DFT-LDA gives VPd5 (space group Cmmm) a density of states within about 0.2 eV of the Fermi level of 1.054 states/eV per atom, a spin polarisation near the Fermi level of 36.24 % and a largest spin moment on one atom of 0.849 μB.